{"compound": "Ba2Mg2Ag", "space_group": "C2/c", "method": "DFT-r2SCAN", "maximum ρλ over the transport axes [×10⁻¹⁶ Ω m²]": 39.4, "transport spin polarization [%]": -10}
{"compound": "ScPd2Sn2", "space_group": "Pmmn", "method": "DFT-r2SCAN", "shortest Pd–Sn bond length [Å]": 2.77, "shortest Sc–Pd bond length [Å]": 2.77}
{"compound": "WPdAu", "space_group": "P4/nmm", "method": "DFT-r2SCAN", "electronic density of states at the Fermi level N(EF) [per eV per atom]": 0.42}
{"compound": "HfTi3N", "space_group": "Pmn2_1", "method": "DFT-r2SCAN", "total DOS at the Fermi energy calculated with SOC [per eV per atom]": 0.59, "cohesive energy per atom with spin-orbit coupling (SOC) [eV per atom]": 5.79}